Calculated properties

[PBEsol on HSE06 geometries] baddeleyite-type HfO₂, Nb_Hf–Nᵢ center, defect charge -1, electron spin 1/2, point symmetry ~C1 (remark: this charge is never the stable one): net spin on all the Hf atoms = 0.07 electrons, net spin on all the N atoms = 0.03 electrons, net spin on all the Nb atoms = 0.71 electrons, net spin on all the O atoms = 0.19 electrons